Formula; Symmetry; Method; Result
MnAg4O2; R-3m; DFT-r2SCAN; net spin moment 0.00 μB per atom
NdCu2Zn2Ga4; P4/mmm; DFT-r2SCAN; "D_calc 7.74 g/cc; Fermi-level density of states 0.201 per eV per atom"
CaHgHf2O6; Pmn2_1; r2SCANh; calculated VBM–CBM gap 3.12 eV
RbAgMnI4; I-4; r2SCAN+U; volume per atom 43.0 A^3/atom
Tl2Hf2O5; C2/m; DFT-HSE06; calculated VBM–CBM gap 3.13 eV
Rb2LiLuCl6; Fm-3m; r2SCANh; volume per atom 26.9 A^3/atom
LuPtSn; P-62m; r2SCAN+rVV10; net spin moment 0.00 μB per atom
CsNbCl6; Fm-3m; DFT-PBE; "D_calc 1.76 g/cc; E_hull (compound itself excluded from the hull) 37 meV/atom; cohesion energy 3.57 eV atom⁻¹"